Calculated properties

Crystal & Symmetry & Case & Method & Remark & Result \\
\hline
GaInZnO4 & R3m & substitutional As impurity at the In site, ordered model, q = +2, n_def = 1×10²⁰ cm⁻³, without phonon-carrier scattering & HSE06 (partly with r2SCAN force constants) + T-matrix and Boltzmann transport & the same calculation in r2SCAN missed its lab check on dopants that give free carriers; the real, disordered material conducts heat much less well & average phonon-defect scattering rate at 0.5 THz due to the mass difference only 0.0017 ns⁻¹; average phonon-defect scattering rate at 1 THz due to the mass difference only 0.027 ns⁻¹; average phonon-defect scattering rate at 1.5 THz due to the mass difference only 0.14 ns⁻¹; average phonon-defect scattering rate at 2 THz due to the mass difference only 0.40 ns⁻¹; average phonon-defect scattering rate at 3 THz due to the mass difference only 11 ns⁻¹; average phonon-defect scattering rate at 4 THz due to the mass difference only 8.2 ns⁻¹ \\
reaction Ir(MeCp)(chd)* → Ir(MeCp)* + chd* on Ir(111) & - & chd: 1,3-cyclohexadiene & harmonic transition-state theory on RPBE//rev-vdW-DF2 & the path may rise further; only an estimate, as no saddle converged & log10 k_b (s⁻¹ per site, unit coverages) at 300 °C -20.7; log10 γ at 300 °C, γ = reaction probability per gas-surface collision -22.9 \\
AlMe3 adsorbed on α-cristobalite SiO2(101) with 2.4 OSiMe3 and 2.4 OH per nm² & - & coverage 0.61 per nm², intact & RPA@PBEsol//r2SCAN+rVV10 & not checked against measurements; distant slab atoms move, so it may depend on the cell's size; one of several forms of this termination; counts from the monomer, though the vapour can be largely dimers & E_ads (negative for stable adsorption) -0.64 eV \\
gaseous InFBr2 & - & - & ωB97M-V//r2SCAN+rVV10 & only r2SCAN+rVV10 has a lab check's verdict & dimerisation energy per dimer, negative if bound -2.05 eV \\
NiSi & Pnma & (101) surface, outer planes as cut: Si/Si/Si/Ni at depths of 0.0/0.7/1.4/1.5 Å, axes: 5.2 × 3.4 × 5.6 Å & RPBE//rev-vdW-DF2 & not checked against measurements & surface energy per unit area (at mid-range chemical potentials) 1.84 J/m2 \\
Ru(0001) with 1.0 F per nm² on its terrace & - & etch step *Ru + *F → RuF(g) (the Ru is an adatom, and takes F from the terrace), 1.01 nm² cell & r2SCAN+rVV10 & not checked against measurements; the open-shell product is less sure & ΔE_rxn including desorption of the products 5.11 eV; ΔE_des of the gaseous product 4.99 eV \\
surface reaction SiHI3* → SiHI2* + I* on the Si-terminated MnP-type RhSi(011) surface (axes b < a < c) & - & - & optB88-vdW//rev-vdW-DF2 & the same calculation in rev-vdW-DF2 missed its lab check; no saddle was found on the path; the top lies below the separated reactants or products & peak energy of the proposed reaction pathway with respect to the adsorbed reactant -0.03 eV; peak energy of the proposed reaction pathway with respect to the gaseous reactant -1.00 eV \\
HfAl2O5 glass & - & one He atom & r2SCAN on r2SCAN+rVV10 geometries & not checked against measurements; a learned potential made the glass & 5-cell median of the bottleneck energy on the easiest permeation path through the glass, relative to the permeant in vacuum 1.67 eV; median E_a for diffusion (highest transition state on the easiest route through the glass vs. the most stable site, n = 5 cells) 1.32 eV \\
clean (100) surface of copper & - & inhibitor layer of (dimethylamino)trimethylsilane (bound by SiMe3(NMe2) → SiC5H14N* + ½ H2), 1.01 nm² surface unit cell, packing density 1.0 molecules/nm² & r2SCAN+rVV10 & - & electron work function 3.56 eV \\
freestanding HfO2 membrane with (101) faces and 8 cation layers, derived from the centrosymmetric Pbcn polymorph & - & clean slab, indexed to a 4.9 × 5.7 × 5.2 Å bulk cell & one-shot HSE06 on r2SCAN+rVV10 orbitals and geometries & not checked against measurements; the k-mesh can miss a band edge & E_ea relative to the bulk conduction-band edge (mean of both sides) 1.35 eV \\
otherwise H-covered Si(110) & - & band of the antisymmetric Si-H stretch of SiH2 bonded to C and Si (one mode per cell) at the reacting site before the step SiH2CH3* → SiH* + CH4(g) (at two bonded surface atoms (Si-SiH2CH3 and Si-H)), 1.3 nm² cell & rev-vdW-DF2 & - & wave number (harmonic) 2139 cm-1 \\
SbI3-adsorbed hydroxylated α-Al2O3 (0001) surface, 15.3 bridging OH groups/nm² & - & non-dissociative adsorption, θ = 0.73 nm⁻² & r2SCAN+rVV10 & - & surface distortion energy 0.49 eV; energy cost of distorting the adsorbate from its free geometry to its adsorbed geometry 0.21 eV; interaction energy of adsorbate and substrate frozen in their adsorbed geometries -1.94 eV; adsorption energy contribution from nonlocal vdW correlation -0.52 eV; zero-point energy change upon adsorption (ΔZPE) 0.01 eV; highest-frequency harmonic mode of the adsorbate 171 cm-1 \\
β-Si3N4(0001) termination carrying 6.0 NH2 + 6.0 NH per nm² & - & C atom (in C5H15N2Si; bonded to 3 H and Si) of the adsorbed product of the step N-H* + SiMe2(NMe2)2 → N-SiMe(NMe2)2* + CH4, adsorption density 0.67 nm⁻² & HSE06 ΔSCF on r2SCAN+rVV10 geometries & not checked against measurements; the product may have lower forms & change in C 1s binding energy from that of C bonded to one Si and 3 H in bis(dimethylamino)dimethylsilane vapour -1.36 eV \\
Mo(110) surface with a 1/2 ML (2×1) oxygen overlayer in threefold sites & - & surface O atom (bonded to 3 Mo, and to Ti of the adsorbate; 0.1 Å above the adsorbate-free surface's top heavy atom; one of 2 alike) beside intact adsorbed TiCl4, adsorption density 0.89 nm⁻² & r2SCAN+rVV10 & partly dissociated, with a bond stretched by over 18%; at best metastable, as a reacted form is lower & distance from O to its nearest bonded Mo neighbour 2.05 angstrom; longest O–Mo bond length 2.19 angstrom; interatomic distance of the O-Ti bond (substrate to adsorbate) 2.08 angstrom \\
pseudomorphic Zn on Cu(100) & - & - & RPBE & the same calculation in r2SCAN+rVV10 missed its lab check on wetting & ΔE_f (ML 1) per atom vs. unstrained bulk metal, negative for wetting -0.28 eV; differential formation energy per atom of monolayer 2 (reference: unstrained bulk metal) 0.04 eV; differential formation energy per atom of monolayer 3 (reference: unstrained bulk metal) 0.07 eV; energy per unit area to cover the bare substrate with one monolayer taken from the bulk metal -0.66 J/m2; mean adatom binding energy in the first ML, gas-phase atom reference (positive = bound) 1.02 eV; burial energy per atom of the first monolayer, below the substrate's top layer 0.17 eV \\
antipolar orthorhombic (Pbca) HfO2 with Se on 6.25% of the anion sites & - & no applied stress or strain, modeled with a Hf32O60Se4 cell & DFT (r2SCAN) & not checked against measurements & relative energy with respect to the ferroelectric Pca2_1 phase -17.9 meV per formula unit \\